| Crystal | Space group | Functional | Mean atomic volume [Å³ per atom] |
|---|---|---|---|
| BZr₂ | Cmcm | DFT (r2SCAN) | 17 |
| Mo₅Nb₃ | Im3̄m | DFT (r2SCAN) | 16 |